Calculations on NiAuMg2 in P4/mmm (under biaxial strain of +0.5% in the (110) plane) with PBE yield a density of electronic states g(E) within roughly 0.2 eV on either side of the Fermi level of 0.463 states/eV per atom, an average band velocity magnitude at E_F of 6.727 10⁵ m/s, an E_strained − E_unstrained of 0.182 meV atom⁻¹ and a mean in-plane stress σ_∥ (positive = tensile) of 0.237 GPa.
With WC, we obtain for NbCrN2 in Pmm2 (uniaxial strain ε = +2.4% along [001]) a density of electronic states g(E) within roughly 0.2 eV on either side of the Fermi level of 0.483 states/eV per atom, an average band velocity magnitude at E_F of 2.546 10⁵ m/s, an E_strained − E_unstrained of 9.348 meV atom⁻¹ and a uniaxial stress σ (positive in tension) of 13.12 GPa.
Calculations on Pb2HfRuO6 in I4mm with AM05 yield a density of electronic states g(E) within roughly 0.2 eV on either side of the Fermi level of 0.325 states/eV per atom, a spin polarization near the Fermi level of -70.79 % and a largest local magnetic moment (spin contribution) of 1.375 μB.
With PW91, we obtain for HfCr in P-6m2 a density of electronic states g(E) within roughly 0.2 eV on either side of the Fermi level of 0.920 states/eV per atom, an average band velocity magnitude at E_F of 3.294 10⁵ m/s, a spin polarization near the Fermi level of 27.29 % and a largest local magnetic moment (spin contribution) of 2.339 μB.
With PBEsol, we obtain for bcc Sb a density of electronic states g(E) within roughly 0.2 eV on either side of the Fermi level of 0.604 states/eV per atom and an average band velocity magnitude at E_F of 14.54 10⁵ m/s.
Calculations on Co2Ni2PbGe in P3m1 (at a pressure of 5 GPa) with PBEsol yield a density of electronic states g(E) within roughly 0.2 eV on either side of the Fermi level of 0.867 states/eV per atom.
Calculations on TiSTe in P-3m1 with r2SCAN+rVV10 yield a density of electronic states g(E) within roughly 0.2 eV on either side of the Fermi level of 0.375 states/eV per atom.
Calculations on Sr2TiNbO6 in P4/mmm (under biaxial strain of -3% in the (001) plane) with LDA yield a density of electronic states g(E) within roughly 0.2 eV on either side of the Fermi level of 0.197 states/eV per atom.
Calculations on SnMoS2Se2 in P2/m with LDA (VWN) yield a density of electronic states g(E) within roughly 0.2 eV on either side of the Fermi level of 0.573 states/eV per atom.
Calculations on BAl3Sb4 in Pmm2 with LDA yield a density of electronic states g(E) within roughly 0.2 eV on either side of the Fermi level of 0.334 states/eV per atom.
Calculations on TiCoAl2 in Fm-3m with r²SCAN yield a density of electronic states g(E) within roughly 0.2 eV on either side of the Fermi level of 0.783 states/eV per atom, an average band velocity magnitude at E_F of 2.673 10⁵ m/s, a spin polarization near the Fermi level of 53.89 % and a largest local magnetic moment (spin contribution) of 0.825 μB.
With r²SCAN, we obtain for Au3In4Sn2 in P-3m1 (ordering with P-3m1 symmetry, 67% of pairs unlike) a density of electronic states g(E) within roughly 0.2 eV on either side of the Fermi level of 0.335 states/eV per atom and an energy relative to the ordered P3m1 structure of 0.695 meV atom⁻¹.
Calculations on PAs in R3m with LDA (remark: doubtful: it relaxed to a cell whose proportions differ from the given one's by over 8%) yield a density of electronic states g(E) within roughly 0.2 eV on either side of the Fermi level of 0.085 states/eV per atom.
Calculations on NiMn in R-3m with PBEsol (remark: doubtful) yield a density of electronic states g(E) within roughly 0.2 eV on either side of the Fermi level of 1.668 states/eV per atom and an average band velocity magnitude at E_F of 2.806 10⁵ m/s.
With rVV10, we obtain for SnMoSSe3 in P3m1 a density of electronic states g(E) within roughly 0.2 eV on either side of the Fermi level of 0.398 states/eV per atom.
Calculations on ZrTa in R-3m with LDA yield a density of electronic states g(E) within roughly 0.2 eV on either side of the Fermi level of 1.392 states/eV per atom and an average band velocity magnitude at E_F of 5.084 10⁵ m/s.
Calculations on FeCoPdNi in Pmmm with PBEsol yield a density of electronic states g(E) within roughly 0.2 eV on either side of the Fermi level of 0.721 states/eV per atom, an average band velocity magnitude at E_F of 3.339 10⁵ m/s, a spin polarization near the Fermi level of -62.07 % and a largest local magnetic moment (spin contribution) of 2.840 μB.
Calculations on a sheet of WReS4 with PBE yield a density of electronic states g(E) within roughly 0.2 eV on either side of the Fermi level of 0.463 states/eV per atom.
Calculations on TiVC2 in R-3m (-2% biaxial strain in the (11-20) plane) with r²SCAN yield a density of electronic states g(E) within roughly 0.2 eV on either side of the Fermi level of 0.386 states/eV per atom, an average band velocity magnitude at E_F of 4.381 10⁵ m/s, an E_strained − E_unstrained of 16.23 meV atom⁻¹ and a mean in-plane stress σ_∥ (positive = tensile) of -13.98 GPa.
Calculations on ZnGeN2 in P-6m2 with PBE+D3(BJ) (remark: doubtful) yield a density of electronic states g(E) within roughly 0.2 eV on either side of the Fermi level of 0.338 states/eV per atom.
Calculations on Zr3Cu in Pm-3m (uniaxial strain ε = -0.5% along [111]) with PBE yield a density of electronic states g(E) within roughly 0.2 eV on either side of the Fermi level of 1.264 states/eV per atom and an average band velocity magnitude at E_F of 2.839 10⁵ m/s.
With PBEsol, we obtain for TiMoN2 in P63/mmc a density of electronic states g(E) within roughly 0.2 eV on either side of the Fermi level of 0.588 states/eV per atom, a G_VRH of 223.3 GPa, an E_Hill of 547.4 GPa, a single-crystal elastic constant C11 of 570.0 GPa, a single-crystal elastic constant C12 of 197.2 GPa and a single-crystal elastic constant C13 of 170.4 GPa.
Calculations on ZnFeSe2 in P-4m2 with rev-vdW-DF2 (remark: not the ground state) yield a density of electronic states g(E) within roughly 0.2 eV on either side of the Fermi level of 0.878 states/eV per atom, an average band velocity magnitude at E_F of 1.462 10⁵ m/s, a spin polarization near the Fermi level of -75.59 % and a largest local magnetic moment (spin contribution) of 3.185 μB.
With r²SCAN, we obtain for Pt3NiGeSi3 in Pm a density of electronic states g(E) within roughly 0.2 eV on either side of the Fermi level of 0.277 states/eV per atom.
Calculations on PbSi3CGe3 in R3m with r²SCAN yield a density of electronic states g(E) within roughly 0.2 eV on either side of the Fermi level of 0.135 states/eV per atom.
Calculations on Ti2NF2Cl in Pmmm with PBE yield a density of electronic states g(E) within roughly 0.2 eV on either side of the Fermi level of 0.431 states/eV per atom.
Calculations on NbVN2 in Pmm2 (under biaxial strain of +0.8% in the (001) plane) with AM05 yield a density of electronic states g(E) within roughly 0.2 eV on either side of the Fermi level of 0.133 states/eV per atom.
With PBE+D3(BJ), we obtain for ReSSe in P-3m1 (under biaxial strain of +2% in the (0001) plane) a density of electronic states g(E) within roughly 0.2 eV on either side of the Fermi level of 0.708 states/eV per atom and a mean in-plane stress σ_∥ (positive = tensile) of 1.754 GPa.
Calculations on TiTa2NbC4 in P2/m with r2SCAN+rVV10 yield a density of electronic states g(E) within roughly 0.2 eV on either side of the Fermi level of 0.327 states/eV per atom.
With r²SCAN, we obtain for ordered Sn0.5Ge0.5 in Imm2 (uniaxial strain ε = +3.6% along [010]) a density of electronic states g(E) within roughly 0.2 eV on either side of the Fermi level of 0.066 states/eV per atom, an E_strained − E_unstrained of 9.140 meV atom⁻¹ and a uniaxial stress σ (positive in tension) of 2.834 GPa.
Calculations on AgNS2 in Imm2 (at a pressure of 2 GPa) with r2SCAN+D3(BJ) yield a density of electronic states g(E) within roughly 0.2 eV on either side of the Fermi level of 0.395 states/eV per atom and an average band velocity magnitude at E_F of 4.948 10⁵ m/s.
Calculations on Ge3C in P-4m2 (uniaxial strain ε = +2% along [100]) with GFN1-xTB (tight binding) yield a density of electronic states g(E) within roughly 0.2 eV on either side of the Fermi level of 0.069 states/eV per atom, an E_strained − E_unstrained of 2.786 meV atom⁻¹ and a uniaxial stress σ (positive in tension) of 2.379 GPa.